DFT results

- H/Si(111) at 1 ML on top Si sites with 5.2 H atoms per nm² swapped for Cl, one impact of a neutral 50 eV Ar atom, normal incidence, impact parameter 1.16 Å to Cl (2.0 Å above the top) and 1.16 Å to Si (0.1 Å below the top), slab at 0 K: r2SCAN molecular dynamics (remark: one trajectory, not a mean) closest approach of the projectile to any Cl atom 1.62 Å, closest approach of the projectile to any H atom 2.32 Å, closest approach of the projectile to any Si atom 1.61 Å, greatest recoil energy of any of the slab's Si atoms 6.98 eV, greatest recoil energy of any of the slab's Cl atoms 13.39 eV, greatest recoil energy of any of the slab's H atoms 0.99 eV